{"formula": "half-Heusler ZrCoAs", "case": "ε_biax = -1.2% in the (001) plane", "xc": "LDA", "total energy per atom referenced to zero strain [meV/atom]": 5.238, "average in-plane normal stress (+ tensile, − compressive) [GPa]": -4.467}
{"formula": "cubic TiAuGa", "sg": "F-43m", "case": "ε_biax = -2.4% in the (001) plane", "xc": "MS2", "total energy per atom referenced to zero strain [meV/atom]": 10.13, "average in-plane normal stress (+ tensile, − compressive) [GPa]": -3.445}
{"formula": "rhombohedral Sn₂ZrSe₆", "sg": "R-3", "case": "ε_biax = -3.6% in the (0001) plane", "xc": "optB88-vdW", "total energy per atom referenced to zero strain [meV/atom]": 19.49, "average in-plane normal stress (+ tensile, − compressive) [GPa]": -3.518}
{"formula": "tetragonal HgZnSn₂Sb₄", "sg": "I-4", "case": "+1.5% [110]/[001] shear strain", "xc": "PBEsol", "total energy per atom referenced to zero strain [meV/atom]": 0.526, "shearing stress [GPa]": 0.355}
{"formula": "NaCuC2", "sg": "P4/mmm", "case": "+1% uniaxial strain along [100]", "xc": "rev-vdW-DF2", "total energy per atom referenced to zero strain [meV/atom]": 0.146, "uniaxial stress (+ tensile, − compressive) [GPa]": 0.387}
{"formula": "rhombohedral InGeTe₂", "sg": "R-3m", "case": "ε_biax = -1.5% in the (0001) plane", "xc": "PBEsol", "remark": "doubtful", "total energy per atom referenced to zero strain [meV/atom]": 2.311}
{"formula": "tetragonal Pd₂AuZn₃", "sg": "P4/mmm", "case": "ε_biax = +0.5% in the (001) plane", "xc": "PET-OMAD-S (machine-learned potential)", "total energy per atom referenced to zero strain [meV/atom]": 0.163, "average in-plane normal stress (+ tensile, − compressive) [GPa]": 0.361}
{"formula": "trigonal GeSi₁₀C", "sg": "P3m1", "case": "ε_biax = +0.75% in the (11-20) plane", "xc": "GFN1-xTB (tight binding)", "total energy per atom referenced to zero strain [meV/atom]": -0.077, "average in-plane normal stress (+ tensile, − compressive) [GPa]": 0.300}
{"formula": "tetragonal ordered Mg₀.₄Zn₀.₆O", "sg": "I-4m2", "case": "ε_biax = -3% in the (001) plane", "xc": "PET-OMat-S+D3(BJ) (machine-learned potential)", "total energy per atom referenced to zero strain [meV/atom]": 7.993, "average in-plane normal stress (+ tensile, − compressive) [GPa]": -3.669}
{"formula": "monoclinic ordered GaP₀.₂₅Sb₀.₇₅", "sg": "Cm", "case": "ε_biax = -1.6% in the (001) plane", "xc": "HSE06", "total energy per atom referenced to zero strain [meV/atom]": 5.150, "average in-plane normal stress (+ tensile, − compressive) [GPa]": -1.980}
{"formula": "tetragonal silicon carbide (SiC)", "sg": "P4₂/mnm", "case": "uniaxial strain ε = -1% along [100]", "xc": "PET-MAD-S 1.6 (machine-learned potential)", "total energy per atom referenced to zero strain [meV/atom]": 1.012, "uniaxial stress (+ tensile, − compressive) [GPa]": -2.980}
{"formula": "orthorhombic Zr₄RuCu", "sg": "Cmmm", "case": "ε_biax = +0.5% in the (100) plane", "xc": "PET-OMAD-S (machine-learned potential)", "total energy per atom referenced to zero strain [meV/atom]": 0.522, "average in-plane normal stress (+ tensile, − compressive) [GPa]": 0.863}